1. KNbO2F2 (Ama2): DFT (r2SCAN) G 27 GPa, Young's modulus 69 GPa
2. trigonal W₂Se₃S (P3m1): r²SCAN+rVV10 G 40 GPa, Young's modulus 96 GPa
3. cubic intermetallic MgCu₃ (Pm3̄m): DFT (r2SCAN) G 42 GPa, Young's modulus 111 GPa
4. epsilon-Ni₃N: DFT (r2SCAN) G 80 GPa, Young's modulus 213 GPa
5. monoclinic ScAlBr₄Cl₂ (C2): r²SCAN+rVV10 G 10 GPa, Young's modulus 24 GPa
6. orthorhombic erbium iron carbide (Er₃Fe₂C₃) (Pnma): DFT (r2SCAN) G 69 GPa, Young's modulus 173 GPa
7. SbClF6 (C2/m): r²SCAN+rVV10 G 10 GPa, Young's modulus 25 GPa
8. ZnGa3 (Cm): DFT (r2SCAN) G 29 GPa, Young's modulus 76 GPa
9. trigonal ScAsS (P3m1): DFT (r2SCAN) G 21 GPa, Young's modulus 51 GPa
10. NiHf3Se6 (P63cm): r²SCAN+rVV10 G 36 GPa, Young's modulus 90 GPa
11. monoclinic copper magnesium sulfide (Cu₂MgS₃) (Cc): DFT (r2SCAN) G 16 GPa, Young's modulus 44 GPa
12. orthorhombic scandium titanium oxide (Sc₄TiO₈) (Amm2): DFT (r2SCAN) G 57.4 GPa, Young's modulus 153 GPa
13. rhombohedral Pt₄Ge₃As₂Te₃ (R3): r²SCAN+rVV10 G 80 GPa, Young's modulus 199 GPa
14. tetragonal rubidium potassium bismuth oxide (RbKBi₂O₆) (P4/mmm): DFT (r2SCAN) G 80 GPa, Young's modulus 191 GPa
15. monoclinic Y₄Cr₂NbSbO₁₄ (C2): r²SCAN+U G 105 GPa, Young's modulus 266 GPa
16. orthorhombic intermetallic LiMgGa (Pnma): DFT (r2SCAN) G 25 GPa, Young's modulus 62 GPa
17. SC16 GaAs (Pa3̄): r²SCAN+rVV10 G 53 GPa, Young's modulus 127 GPa; vs experimental value: GaAs (F-43m): Young's modulus 117 GPa; GaAs (phase not stated): shear modulus 46.6 GPa (isotropic average)
18. tetragonal zinc beryllium telluride (ZnBe₂Te₃) (I4̄m2): DFT (r2SCAN) G 35 GPa, Young's modulus 87 GPa
19. tetragonal cobalt osmium silicide (Co₂OsSi₄) (I4₁/a): DFT (r2SCAN) G 122 GPa, Young's modulus 306 GPa
20. BiTiSe2 (R-3m): r²SCAN+rVV10 G 20 GPa, Young's modulus 54 GPa
21. MoOF2 (Cmcm): r²SCAN+U+rVV10 G 45 GPa, Young's modulus 112 GPa
22. monoclinic CuAu₂NbTeSe₃ (Cm): DFT (r2SCAN) G 20 GPa, Young's modulus 50 GPa
23. orthorhombic magnesium zirconium nitride (MgZr₂N₃) (Cmmm): DFT (r2SCAN) G 170 GPa, Young's modulus 411 GPa
24. WB (Cmcm): DFT (r2SCAN) G 169 GPa, Young's modulus 437 GPa; vs experimental value: WB (β, orthorhombic Bf CrB-type, Cmcm): Young's modulus 608 GPa